Formula & Symmetry & System & Functional & Result \\
\hline
Ag₂CoCu₂ & I4/mmm, No. 139 & (001) facet, 9.0 Å film & PBEsol+DMFT & calculated band gap 0.00 eV \\
Ag₂CdSeSiTe₃ & Cm, No. 8 & (010) facet, 13.1 Å film & TASK & electron affinity 3.77 eV \\